Formula  Symmetry  Functional  Average volume per atom [Å³ per atom]
Ta2MoCr  Fm-3m, cubic  PBEsol  15.4
W2Rh  Fd-3m, cubic  HSE06  15.9